formula	space group	case	theory	remark	result
a-InGaZnO (In:Ga:Zn = 10:1:1)	-	O atom (bonded to 2 In and 1 Ga; 2.84 Å from the defect) at an O vacancy holding two H (charge +2; as one H on metal and a hydroxyl; the missing O was bonded to 2 Ga and 1 Zn; nearest metals Ga at 1.8 Å, Zn at 1.9 Å, Ga at 2.8 Å, Ga at 3.2 Å and In at 3.5 Å)	r2SCAN	not checked against measurements; a learned potential made the glass; without the cell's charged background, about 0.2 eV higher per unit of positive charge; with the core hole its sign may differ	initial-state O 1s binding-energy shift (relative to its element's mean in the defect-free film) 0.35 eV; initial-state O 1s binding-energy shift (relative to the same atom without the defect) -0.02 eV
α-cristobalite SiO2(101) surface with 4.9 single silanol groups per nm²	-	surface O atom (bonded to Si, and to Cu of the adsorbate; 0.2 Å below the adsorbate-free surface's top heavy atom) beside the adsorbed product of the step O-H* + Cu(hfac)2 → O-Cu(hfac)* + Hhfac, adsorption density 0.61 nm⁻²	PBEsol ΔSCF on r²SCAN+rVV10 geometries	its lab check passed, but had no case like this; the product may have lower forms	core-level O 1s binding energy (from the vacuum level of the adsorbate-free surface, calibrated to one measured line) 536.38 eV; core-level O 1s binding-energy shift (relative to the substrate's own line) -1.56 eV
tetragonal SrTiO3	I4/mcm	Na on Sr's site next to Na on Sr's site, charge -1, spin 1/2, about C1 symmetry, nucleus: O with 2 Ti at 2.07 Å and 2 Sr at 2.75 to 2.79 Å, with the most spin	r²SCAN on HSE06 geometries	this charge is never the stable one; some of the distortion may be the host's own	quadrupole coupling eQVzz/h of ¹⁷O -9.56 MHz; net spin on the atom (in its Voronoi cell) 0.576 electrons
initially bare β-Si3N4(10-10), then modified (added HF: 0.8 per nm²)	-	recoil ejection of H from the surface, H bonded to 1 surface N atom and 1.33 Å lower than the highest atom, initial velocity along the outward normal, 1.32 nm² supercell, T = 0 K	r2SCAN	-	length of its H-N bond to the surface (before the kick) 1.02 Å; Bader charge of the kicked H (before the kick) 0.49 e; mean Bader charge of the N bonded to it (before the kick) -2.00 e
zircon-type ZrSiO4	-	F–F defect pair (F_{O}–F_{O}), charge +1, spin 1/2, about C2 symmetry, nucleus: O with 1 Si at 1.61 Å and 2 Zr at 2.14 to 2.20 Å, 2.14 Å from the atom with the most spin, mean of 2 alike	DD-PBE0 on HSE06 geometries	this charge is never the stable one	isotropic ¹⁷O hyperfine coupling a 5.87 MHz; axial ¹⁷O hyperfine coupling b (A∥ = a + 2b) -3.06 MHz; net spin on the atom (in its Voronoi cell) 0.047 electrons
F on O's site in amorphous In-Ga oxide (In:Ga = 1:2)	-	-	HSE06 (relaxed in HSE06)	a learned potential made the glass; not checked against measurements; a lower hop is often missed; one hop doesn't show how mobile it is; the sites that gave a value needn't be typical	standard deviation over sites of the lowest single-hop barrier (charge +1, F moves to another place) 0.73 eV
amorphous In-Ga-Zn oxide (In:Ga:Zn = 1:4:1)	-	Ga atom (neighbours O at 1.89, 1.93, 1.98, 1.99 and 2.00 Å; nearest metal Ga at 2.86 Å; 2.42 Å from the defect) at interstitial H (charge +1; as a hydroxyl; nearest metals Ga at 2.4 Å, In at 2.8 Å, Ga at 2.8 Å, Ga at 3.0 Å and In at 3.1 Å)	r2SCAN	not checked against measurements; a learned potential made the glass; without the cell's charged background, about 0.2 eV higher per unit of positive charge; with the core hole its sign may differ	initial-state Ga 1s binding-energy shift (relative to its element's mean in the defect-free film) 0.22 eV; initial-state Ga 1s binding-energy shift (relative to the same atom without the defect) 0.26 eV
*IrF6 → *IrF5 + *F on Ir(211) predosed with hydrogen to 5.5 atoms nm⁻²	-	lateral cell area: 1.09 nm²	harmonic transition-state theory on optB88-vdW//rev-vdW-DF2	the same calculation in rev-vdW-DF2 missed its lab check on clean surfaces' barriers; may be too fast, as any rise to the separated fragments isn't counted	log10 of the forward rate constant in s⁻¹ (200 °C) 9.1; log10 of the forward rate constant in s⁻¹ (300 °C) 9.7; log10 of the forward rate constant in s⁻¹ (400 °C) 10.1; log10 of the reaction probability per collision from the gas (300 °C, if the layer doesn't block it) 0.0
dissociation of adsorbed Si3H8 into adsorbed SiH3SiH2SiH2 and H on Br-covered, Si-terminated tetragonal MoSi2(112) (6.5 Br nm⁻²)	-	lateral cell area: 1.24 nm²	harmonic transition-state theory on RPBE//rev-vdW-DF2	the surface itself rearranges; the layer has a lower arrangement that the search missed; the layer rearranges into a higher form than its reference, and a lower one may exist; the reactant is unbound in this method, so this means little	log10 of the forward rate constant in s⁻¹ (200 °C) -6.9; log10 of the forward rate constant in s⁻¹ (300 °C) -3.7; log10 of the forward rate constant in s⁻¹ (400 °C) -1.4
monoclinic HfO2	-	Sr–W defect pair (Sr_{Hf}–W_{Hf}), charge -2, spin 1, about C1 symmetry, nucleus: O with 1 W at 1.97 Å, 1 Hf at 2.00 Å and 1 Sr at 2.43 Å, 1.97 Å from the atom with the most spin	HSE06	-	isotropic ¹⁷O hyperfine coupling a 0.96 MHz; axial ¹⁷O hyperfine coupling b (A∥ = a + 2b) -2.80 MHz; quadrupole coupling eQVzz/h of ¹⁷O -3.06 MHz; field-gradient asymmetry η 0.58; net spin on the atom (in its Voronoi cell) 0.070 electrons; net p spin on the atom (in its PAW sphere) 0.019 electrons
clean Ge(100)-p(2×2) (buckled dimers) + 4.7 HCl/nm²	-	recoil ejection of Cl from the surface, Cl recoil perpendicular to and away from the surface, outermost site, 1 Cl–Ge surface bond, cell area 1.28 nm², 0 K	r2SCAN	this method missed its lab check on differences between elements' cohesive energies	frozen-atom removal energy (to take neutral Cl far away with every atom frozen) 3.69 eV
first transition state in the aqueous oxidation of the Ge-Si bond of GeH(OH)2-SiH3 (a cluster model of SiGe) by H2O2 with NH3	-	3 further explicit waters, etchant at 1 mol/L, its parts already together, multistep oxidation; at this point: Si-O forms and H transfer	B3LYP-D4/C-PCM	-	Ge-Si distance (bond to the leaving group) 2.389 Å; magnitude of the imaginary frequency 610 cm-1
*H2O → *OH + *H on Mo(110) predosed with iodine to 6.2 atoms nm⁻²	-	lateral cell area: 1.12 nm²	rev-vdW-DF2	not checked against measurements	reaction energy (each species adsorbed separately) -1.11 eV
a-InGaZnO (In:Ga:Zn = 4:1:1)	-	O atom (bonded to 3 In and 1 Zn; 2.83 Å from the defect) at interstitial H (charge -1; as a hydroxyl; nearest metals In at 2.5 Å, In at 2.5 Å, Zn at 2.5 Å, In at 2.8 Å and In at 3.0 Å)	r2SCAN	not checked against measurements; a learned potential made the glass; metals trap two of the electrons, and in HSE06 such forms are almost never as stable as charge +1; includes a lasting rearrangement of the glass; without the cell's charged background, about 0.2 eV higher per unit of positive charge; with the core hole its sign may differ	initial-state O 1s binding-energy shift (relative to its element's mean in the defect-free film) 0.20 eV; initial-state O 1s binding-energy shift (relative to the same atom without the defect) -0.02 eV
hcp Zr bicrystal boundary of symmetric tilt type, GB plane (11-26), tilt axis [1-100]	-	-	r²SCAN + Landauer transport	this method missed its lab check; a lower structure may exist; may depend on the cell's size	specific resistance 1.73 fΩ m²; mean electron reflection probability 50.1 %; Landauer conductance per area 0.2894 ×10¹⁵ S/m²
reaction Ru(EtCp)(dmpd)* → Ru(CH3C(CH)CHC(CH2)CH3)(EtCp)* + H* on Ru(10-15) precovered with 1.2 (EtCp) per nm²	-	1.69 nm² cell, dmpd: 2,4-dimethylpentadienyl	r²SCAN+rVV10//rev-vdW-DF2	the same calculation in rev-vdW-DF2 missed its lab check on clean surfaces' barriers	activation barrier from the adsorbed reactant 0.40 eV; energy of the transition state relative to the gas-phase reactant -3.87 eV; energy of the transition state less that on the clean surface, both relative to the gas 0.47 eV
single layer of SnS-type GeTe	-	high-symmetry nonpolar form, at the FE lattice parameters	HSE06 on r²SCAN+rVV10 geometries	not checked against measurements	energy relative to the polar form 121.49 meV per 4-atom cell
Al on In's site near the interface of amorphous Al2O3 on amorphous In3GaZn2O8	-	6.6 Å into the amorphous In3GaZn2O8 from interface 1, at a site bonded to 6 O	HSE06	one site in one model; shallow levels aren't counted	stable charge across the gap of amorphous In3GaZn2O8 0.00 e
A-type La2O3	-	C-for-La substitution, net magnetization 1 μB (q = 0), 0 μB (q = -1), metastable geometry for q = 0	HISS	it has rearranged away from the named sites; one charge is never the lowest (negative U); the host also self-traps holes; such values missed their lab check	vertical emission energy if radiative (hole capture at charge -1) 1.08 eV; vertical photoionization energy (hole release from charge 0) 5.24 eV
monoclinic ZrO2	P21/c	La on Zr's site next to Si on Zr's site, in its lowest form at each charge	HSE06	not checked against measurements	lowest principal value of the elastic dipole (positive if it expands the crystal) (charge -1, Fermi level at the valence band top) 0.0 eV; middle principal value of the elastic dipole (positive if it expands the crystal) (charge -1, Fermi level at the valence band top) 17.6 eV; highest principal value of the elastic dipole (positive if it expands the crystal) (charge -1, Fermi level at the valence band top) 21.3 eV
ordered Ga0.5Al0.5Sb	P-4m2	Cr-for-Al substitution, alloy with an ordered atomic arrangement	r²SCAN+rVV10 with HSE06 band edges	this method missed its lab check on levels	zero phonon line (hole capture at charge -1) 0.60 eV; relaxation energy (hole capture at charge -1) 0.08 eV; emission width at 300 K (hole capture at charge -1) 0.15 eV
the reactant complex of the gas-phase ligand exchange InCl3 + Ga(CH3)3 → In(CH3)Cl2 + Ga(CH3)2Cl	-	singlet	ωB97X-D3(BJ)	-	Ga-Cl distance (bond that the reaction forms) 5.37 Å; Ga-Cl Mayer bond order (bond that the reaction forms) 0.00
clean Rh(111) surface after uptake of 8.0 Cl atoms/nm²	-	reaction HCl(g) → Cl(surface) + 1/2 H2(g), A = 0.75 nm² per surface cell	rev-vdW-DF2//r²SCAN+rVV10	r2SCAN+rVV10 missed its lab check; r2SCAN+rVV10's magnetism here may be an artefact	mean reaction energy (from zero up to this coverage) -0.92 eV
luzonite Ga3AlAs4	P-43m	interstitial O, an ordered alloy	HSE06	-	distance from the O atom to its nearest neighbour, Al (charge 0) 1.70 Å; distance from the O atom to its nearest neighbour, Al (charge -2) 1.84 Å
Cu	Fm-3m	(100) cleavage with Ti replacing Cu atoms at the fracture plane, 3.92 Ti atoms/nm² (1 per 4 primitive surface cells), charge-neutral supercell, cleaved between atomic layers 1.79 Å apart	r2SCAN	not checked against measurements	change in the rigid work of separation per Ti atom (from the pure crystal's) 0.31 eV; peak traction (in rigid separation) 23.7 GPa; relative change in the peak traction (from the pure crystal's) 0.8 %
a-In-Zn-O (cation ratio In:Zn = 1:5)	-	H atom (of a hydroxyl; nearest O at 1.006 and 1.57 Å; its O has Zn at 1.97 Å (which has 4 O), Zn at 2.01 Å (4 O), Zn at 2.06 Å (4 O)) at interstitial H (charge +1; as a hydroxyl; nearest metals Zn at 2.2 Å, Zn at 2.3 Å, Zn at 2.4 Å, Zn at 2.5 Å and Zn at 2.6 Å)	HSE06 on r²SCAN geometries	such values missed their lab check, which had only other elements; a learned potential made the glass	quadrupole coupling C_Q of ²H 0.173 MHz; field-gradient asymmetry η 0.08
TaN	Fm-3m	free-standing 1.14 nm thick (111) film, 9 atomic layers, both faces Ta-terminated, 300 K, current along [10-1]	r2SCAN	not checked against measurements	ballistic conductance per width (Fermi level shifted by -0.2 eV) 12.6 G₀/nm; ballistic conductance per width (Fermi level shifted by -0.1 eV) 14.1 G₀/nm; ballistic conductance per width (Fermi level shifted by +0.1 eV) 14.3 G₀/nm; ballistic conductance per width (Fermi level shifted by +0.2 eV) 14.8 G₀/nm
the reaction SiHCl3* → SiHCl2* + Cl* on Si-terminated IrSi(011) (axes b < a < c) precovered with 19.1 Ir per nm²	-	1.57 nm² cell	rev-vdW-DF2	this method missed its lab check on clean surfaces' barriers; the surface itself rearranges; it may split as it lands; the saddle is mainly another motion than the bond's breaking	activation barrier from the adsorbed reactant 0.22 eV
Pt replacing Si near the interface of SiO2 on Si(001)	-	distance from interface 1 into the Si: 3.6 Å	r2SCAN	one site in one model; shallow levels aren't counted	stable charge with the Fermi level at the VBM of Si 0.00 e; stable charge with the Fermi level at the CBM of Si -1 e
monoclinic Ga2O3	-	Be-for-Ga substitution, charge +1, spin 1, on the Ga site with 4 O at a mean 1.84 Å, about C1 symmetry, nucleus: O with 1 Be at 1.79 Å and 2 Ga at 2.15 to 2.18 Å, with the most spin	DD-PBE0 on HSE06 geometries	a lower, rearranged state exists	isotropic ¹⁷O hyperfine coupling a -28.7 MHz; axial ¹⁷O hyperfine coupling b (A∥ = a + 2b) -66.4 MHz; quadrupole coupling eQVzz/h of ¹⁷O -14.3 MHz; net spin on the atom (in its Voronoi cell) 0.934 electrons
Ni(CH3C(CH2)CH3)Cl adsorbed on Al-terminated Ni2Al3(10-11)	-	-	rev-vdW-DF2	some starts fell apart, so it may be short-lived	net Bader charge on the adsorbate -1.96 e; work function change on adsorption (one adsorbate per 1.21 nm²) -0.22 eV; highest harmonic wavenumber of the adsorbate 3029 cm-1
(11-20) face of 4H-SiC terminated by hydrogen	-	reaction CH4(g) + H* → CH3* + H2(g) (exchange with a surface group; the two bonds swap partners) at a surface Si atom, lateral cell size 1.07 nm²	RPBE//r²SCAN+rVV10	not checked against measurements	activation barrier (from the adsorbed state) 3.71 eV; transition-state energy (relative to the separated reactants) 3.78 eV; reverse barrier (from the adsorbed products) 3.12 eV; overall barrier (largest rise from any state to a later one, desorption included) 3.78 eV